{"formula": "ordered Mg0.25Zn0.75O", "sg": "R3m", "case": "temperature: 300, grain: 20", "xc": "Boltzmann equation in PET-MAD, on a structure that the potential relaxed and DFT didn't", "κl,avg (grain size 20 nm, 300 K, MLIP-BTE) [W/(m·K)]": 9.53}
{"formula": "GaAlP2", "sg": "P-4m2", "case": "temperature: 300, grain: 20", "xc": "Boltzmann equation in PET-MAD, on a structure that the potential relaxed and DFT didn't", "κl,avg (grain size 20 nm, 300 K, MLIP-BTE) [W/(m·K)]": 7.42}
{"formula": "BeAlAsTe", "sg": "R3m", "case": "temperature: 300, grain: 20", "xc": "Boltzmann equation in PET-MAD, on a structure that the potential relaxed and DFT didn't", "κl,avg (grain size 20 nm, 300 K, MLIP-BTE) [W/(m·K)]": 6.64}
{"formula": "MgZnSiO4", "sg": "Imma", "case": "temperature: 300, grain: 20", "xc": "Boltzmann equation in PET-MAD, on a structure that the potential relaxed and DFT didn't", "κl,avg (grain size 20 nm, 300 K, MLIP-BTE) [W/(m·K)]": 4.34}
{"formula": "MgFeO2", "sg": "R-3m", "case": "temperature: 300, grain: 20", "xc": "Boltzmann equation in PET-OMat, on a structure that the potential relaxed and DFT didn't", "κl,avg (grain size 20 nm, 300 K, MLIP-BTE) [W/(m·K)]": 5.48}
{"formula": "HfO2", "sg": "Pbcn", "case": "temperature: 300, grain: 20", "xc": "Boltzmann equation in PET-MAD, on a structure that the potential relaxed and DFT didn't", "κl,avg (grain size 20 nm, 300 K, MLIP-BTE) [W/(m·K)]": 5.25}
{"formula": "ZnGeN2 (zinc germanium nitride)", "sg": "P-4m2", "case": "temperature: 300, grain: 20", "xc": "Boltzmann equation in PET-MAD, on a structure that the potential relaxed and DFT didn't", "κl,avg (grain size 20 nm, 300 K, MLIP-BTE) [W/(m·K)]": 12.87}
{"formula": "ordered Mg0.5Zn0.5O", "sg": "P3m1", "case": "temperature: 300, grain: 20", "xc": "Boltzmann equation in PET-MAD, on a structure that the potential relaxed and DFT didn't", "κl,avg (grain size 20 nm, 300 K, MLIP-BTE) [W/(m·K)]": 12.51}
{"formula": "CaMgO2 (calcium magnesium oxide)", "sg": "R-3m", "case": "temperature: 300, grain: 20", "xc": "Boltzmann equation in PET-MAD, on a structure that the potential relaxed and DFT didn't", "κl,avg (grain size 20 nm, 300 K, MLIP-BTE) [W/(m·K)]": 7.55}
{"formula": "Zn2GaPN4", "sg": "I-42m", "case": "temperature: 300, grain: 20", "xc": "Boltzmann equation in PET-MAD, on a structure that the potential relaxed and DFT didn't", "κl,avg (grain size 20 nm, 300 K, MLIP-BTE) [W/(m·K)]": 6.48}
{"formula": "Al2O3 (alumina)", "sg": "R-3c", "case": "temperature: 300, grain: 20", "xc": "Boltzmann equation in PET-MAD, on a structure that the potential relaxed and DFT didn't", "κl,avg (grain size 20 nm, 300 K, MLIP-BTE) [W/(m·K)]": 12.01}
{"formula": "ZnSnP2", "sg": "I-42d", "case": "temperature: 300, grain: 20", "xc": "Boltzmann equation in PET-MAD, on a structure that the potential relaxed and DFT didn't", "κl,avg (grain size 20 nm, 300 K, MLIP-BTE) [W/(m·K)]": 4.10}
{"formula": "TiGeO4", "sg": "I-4m2", "case": "temperature: 300, grain: 20", "xc": "Boltzmann equation in PET-MAD, on a structure that the potential relaxed and DFT didn't", "κl,avg (grain size 20 nm, 300 K, MLIP-BTE) [W/(m·K)]": 7.47}
{"formula": "ordered Ga0.2Al0.8N", "sg": "I-4m2", "case": "temperature: 300, grain: 20", "xc": "Boltzmann equation in PET-MAD, on a structure that the potential relaxed and DFT didn't", "κl,avg (grain size 20 nm, 300 K, MLIP-BTE) [W/(m·K)]": 19.57}
{"formula": "ordered Ga0.2Al0.8P", "sg": "Cm", "case": "temperature: 300, grain: 20", "xc": "Boltzmann equation in PET-MAD, on a structure that the potential relaxed and DFT didn't", "κl,avg (grain size 20 nm, 300 K, MLIP-BTE) [W/(m·K)]": 6.12}
{"formula": "MgTiSb2O8", "sg": "P2", "case": "temperature: 300, grain: 20", "xc": "Boltzmann equation in PET-MAD, on a structure that the potential relaxed and DFT didn't", "κl,avg (grain size 20 nm, 300 K, MLIP-BTE) [W/(m·K)]": 4.02}
{"formula": "ZnGa2SnN4", "sg": "P-42m", "case": "temperature: 300, grain: 20", "xc": "Boltzmann equation in PET-MAD, on a structure that the potential relaxed and DFT didn't", "κl,avg (grain size 20 nm, 300 K, MLIP-BTE) [W/(m·K)]": 11.05}
{"formula": "alpha-aluminum fluoride", "sg": "R-3c", "case": "temperature: 300, grain: 20", "xc": "Boltzmann equation in PET-MAD, on a structure that the potential relaxed and DFT didn't", "κl,avg (grain size 20 nm, 300 K, MLIP-BTE) [W/(m·K)]": 11.26}
{"formula": "ordered Mg0.8Zn0.2S", "sg": "P3m1", "case": "temperature: 300, grain: 20", "xc": "Boltzmann equation in PET-MAD, on a structure that the potential relaxed and DFT didn't", "κl,avg (grain size 20 nm, 300 K, MLIP-BTE) [W/(m·K)]": 1.67}
{"formula": "Mg3FeO4", "sg": "Pm-3m", "case": "temperature: 300, grain: 20", "xc": "Boltzmann equation in PET-OMat, on a structure that the potential relaxed and DFT didn't", "κl,avg (grain size 20 nm, 300 K, MLIP-BTE) [W/(m·K)]": 7.26}
{"formula": "ordered Ga0.25Al0.75N", "sg": "P-43m", "case": "temperature: 300, grain: 20", "xc": "Boltzmann equation in PET-MAD, on a structure that the potential relaxed and DFT didn't", "κl,avg (grain size 20 nm, 300 K, MLIP-BTE) [W/(m·K)]": 17.71}
{"formula": "MgHfSb2O8", "sg": "Immm", "case": "temperature: 300, grain: 20", "xc": "Boltzmann equation in PET-MAD, on a structure that the potential relaxed and DFT didn't", "κl,avg (grain size 20 nm, 300 K, MLIP-BTE) [W/(m·K)]": 6.40}
{"formula": "Si5C2N4", "sg": "Cmc2_1", "case": "temperature: 300, grain: 20", "xc": "Boltzmann equation in PET-MAD, on a structure that the potential relaxed and DFT didn't", "κl,avg (grain size 20 nm, 300 K, MLIP-BTE) [W/(m·K)]": 18.56}
{"formula": "ZrSnO4", "sg": "Pmma", "case": "temperature: 300, grain: 20", "xc": "Boltzmann equation in PET-MAD, on a structure that the potential relaxed and DFT didn't", "κl,avg (grain size 20 nm, 300 K, MLIP-BTE) [W/(m·K)]": 7.42}